Computed values

rev-vdW-DF2 gives monoclinic SnGe3S4Se2Te2 (Cm) an average DOS within approximately ±0.4 eV of the Fermi level of 0.351 states/eV per atom.
r2SCAN+rVV10 gives an Au(Nb) center in C15 Cr2Nb (1/8 substitution) an average DOS within approximately ±0.4 eV of the Fermi level of 0.896 states/eV per atom.
r2SCAN+rVV10 predicts that Mg substituting for Sn in Pt2Zn3Sn2 (P63/mmc) (1 in 12) has an average DOS within approximately ±0.4 eV of the Fermi level of 0.277 states/eV per atom.
PBEsol predicts that a V(Mo)^{0} center in tetragonal AuMoZr2 (P4/mmm) (32 atoms/cell) has an average DOS within approximately ±0.4 eV of the Fermi level of 0.801 states/eV per atom.
mBEEF predicts that orthorhombic PtRhMo2 (Pmm2) has an average DOS within approximately ±0.4 eV of the Fermi level of 0.595 states/eV per atom.
SG4 gives a Pd(Co) center (5-fold site) in orthorhombic Co2YGe2 (Cmme) (1/12 substitution) an average DOS within approximately ±0.4 eV of the Fermi level of 0.735 states/eV per atom.
r²SCAN predicts that a V(Al)^{0} center in tetragonal AlPd3 (I4/mcm) (32 atoms/cell) has an average DOS within approximately ±0.4 eV of the Fermi level of 0.606 states/eV per atom.
BEEF-vdW gives a Li(Mg) center in rhombohedral Bi2FeMgO6 (R3) (1/4 substitution) an average DOS within approximately ±0.4 eV of the Fermi level of 0.293 states/eV per atom, a spin polarization near E_F of -97.51 %, a cell spin magnetic moment of 8.998 Bohr magnetons and a maximum atom-resolved spin moment of 1.912 Bohr magnetons.
vdW-DF2 gives a Ni(Ru) center in hexagonal RuY3Mg7 (P63/mmc) (1/4 substitution) an average DOS within approximately ±0.4 eV of the Fermi level of 0.717 states/eV per atom.
optB88-vdW gives a Sn(Bi) center in tetragonal Bi2AuY (P4/mmm) (1/16 substitution) an average DOS within approximately ±0.4 eV of the Fermi level of 0.473 states/eV per atom.
TPSS predicts that P substituting for N in Zr2InN (P63/mmc) (25% P) has an average DOS within approximately ±0.4 eV of the Fermi level of 0.431 states/eV per atom.
HSE06 predicts that a V(Nb)^{0} center (site 3 of 3) in rhombohedral RhNb7 (R-3m) (32 atoms/cell) has an average DOS within approximately ±0.4 eV of the Fermi level of 0.731 states/eV per atom.
LDA predicts that fcc Fe has an average DOS within approximately ±0.4 eV of the Fermi level of 1.796 states/eV per atom, a spin polarization near E_F of -16.90 % and a maximum atom-resolved spin moment of 2.413 Bohr magnetons. Measurements on Fe (Fm-3m) find an ordered moment of 0.7 μB (γ (fcc), for Fe, approximate, metastable γ-Fe at low temperature).
BEEF-vdW predicts that a Ge(Al) center (next to 8 Al and 4 Zr) in tetragonal Al5Ti2Zr (I4/mmm) (1/25 substitution) has an average DOS within approximately ±0.4 eV of the Fermi level of 0.532 states/eV per atom.
r2SCAN+SOC gives tetragonal Al5Pd (I4/mcm) an average DOS within approximately ±0.4 eV of the Fermi level of 0.250 states/eV per atom.
r²SCAN predicts that a neutral Ta-on-Mo antisite in Ta3Mo (P-1) (32-atom cell) has an average DOS within approximately ±0.4 eV of the Fermi level of 1.027 states/eV per atom.